| Compound | Symmetry | System | Functional | Calculated energy gap between occupied and unoccupied states [eV] |
|---|---|---|---|---|
| Sn2GeS3Se3 | #156 | neutral Sn self-interstitial, 36-atom cell | HSE06+D3(BJ) | 0.000 |
| Al7P3As4 | #160 | neutral Al on the As site (site 2 of 4), 56-atom cell | HSE | 0.000 |